Compound & Symmetry & Functional & Result \\
\hline
orthorhombic Ag₂MnHCl₆ & Pnnm & r2SCAN+U & field gradient Vzz (H) 0.55 ×10²¹ V/m²; field gradient's asymmetry (H) 0.03; quadrupole coupling size (H) 0.038 MHz; highest NQR line (H) 0.029 MHz \\
orthorhombic KMoO₂(AsO₄) & Pnma & r2SCAN & field gradient Vzz (K) 2.83 ×10²¹ V/m²; field gradient's asymmetry (K) 0.38; quadrupole coupling size (K) 4.13 MHz; highest NQR line (K) 2.11 MHz; field gradient Vzz (Mo) -8.20 ×10²¹ V/m²; field gradient's asymmetry (Mo) 0.70 \\
monoclinic LiBiW₂O₈ & P2/c & r2SCAN & field gradient Vzz (Li) 0.125 ×10²¹ V/m²; field gradient's asymmetry (Li) 0.79; quadrupole coupling size (Li) 0.121 MHz; highest NQR line (Li) 0.067 MHz; field gradient Vzz (Bi) -12.8 ×10²¹ V/m²; field gradient's asymmetry (Bi) 0.85 \\
rhombohedral YSc₂MgRh₄ & R3̄m & r2SCAN & field gradient Vzz (Y) 1.16 ×10²¹ V/m²; field gradient's asymmetry (Y) 0.00; field gradient Vzz (Sc) 0.54 ×10²¹ V/m²; field gradient's asymmetry (Sc) 0.00; quadrupole coupling size (Sc) 2.89 MHz; highest NQR line (Sc) 0.620 MHz \\
monoclinic Na₂CoPdO₄ & P2/m & r2SCAN+U & field gradient Vzz (Co) 3.41 ×10²¹ V/m²; field gradient's asymmetry (Co) 0.28; quadrupole coupling size (Co) 34.7 MHz; highest NQR line (Co) 7.37 MHz \\
rhombohedral Na₂AgInI₆ & R3 & r2SCAN+rVV10 & field gradient Vzz (Ag) 13.4 ×10²¹ V/m²; field gradient's asymmetry (Ag) 0.00; field gradient Vzz (In) 0.96 ×10²¹ V/m²; field gradient's asymmetry (In) 0.00; quadrupole coupling size (In) 18.0 MHz; highest NQR line (In) 3.00 MHz \\
orthorhombic Ca₂MgRu₂ & Immm & r2SCAN & field gradient Vzz (Ca) -3.07 ×10²¹ V/m²; field gradient's asymmetry (Ca) 0.87; quadrupole coupling size (Ca) 3.03 MHz; highest NQR line (Ca) 0.596 MHz; field gradient Vzz (Mg) -3.48 ×10²¹ V/m²; field gradient's asymmetry (Mg) 0.42 \\
monoclinic MnTaO₄ & C2/m & r2SCAN+U & field gradient Vzz (Mn) 3.96 ×10²¹ V/m²; field gradient's asymmetry (Mn) 0.60; quadrupole coupling size (Mn) 31.6 MHz; highest NQR line (Mn) 8.94 MHz; field gradient Vzz (Ta) 15.6 ×10²¹ V/m²; field gradient's asymmetry (Ta) 0.76 \\
orthorhombic BaPtZn₃ & Cmcm & r2SCAN & field gradient Vzz (Ba) -6.17 ×10²¹ V/m²; field gradient's asymmetry (Ba) 0.32; quadrupole coupling size (Ba) 35.2 MHz; highest NQR line (Ba) 17.9 MHz \\
Ruddlesden-Popper dicalcium manganate & I4₁/acd & r2SCAN+U & field gradient Vzz (Ca) -3.19 ×10²¹ V/m²; field gradient's asymmetry (Ca) 0.98; quadrupole coupling size (Ca) 3.15 MHz; highest NQR line (Ca) 0.604 MHz; field gradient Vzz (Mn) -0.24 ×10²¹ V/m²; field gradient's asymmetry (Mn) 0.00 \\
rhombohedral KAgB₂Br₈ & R3̄ & r2SCAN+rVV10 & field gradient Vzz (B) -0.149 ×10²¹ V/m²; field gradient's asymmetry (B) 0.00; quadrupole coupling size (B) 0.147 MHz; highest NQR line (B) 0.073 MHz \\
cubic Cu₁₃Ge₃WS₁₆ & P4̄3n & r2SCAN & field gradient Vzz (Ge) 0.23 ×10²¹ V/m²; field gradient's asymmetry (Ge) 0.00; quadrupole coupling size (Ge) 1.11 MHz; highest NQR line (Ge) 0.185 MHz; field gradient Vzz (W) 0.00 ×10²¹ V/m² \\